Calculated properties

a single C atom inserted into amorphous Ta$_{4}$N (in one cell, at the highest saddle of the easiest endless path, with nearby atoms Ta 2.03, Ta 2.04, Ta 2.25, Ta 2.26, Ta 2.28 Å away) was studied in r2SCAN meta-GGA (remark: a learned potential made the glass; no mode is imaginary here, as the unstable one also moves the host), where its vibrational frequency of C in the fixed host (lowest of three modes) equals 209 cm⁻¹, its vibrational frequency of C in the fixed host (middle of three modes) equals 477 cm⁻¹ and its vibrational frequency of C in the fixed host (highest of three modes) equals 748 cm⁻¹.